First-principles data

r2SCAN+rVV10 run on Ga2SbAs in I-42d, (110) surface finished: surface energy = 0.8 J/m2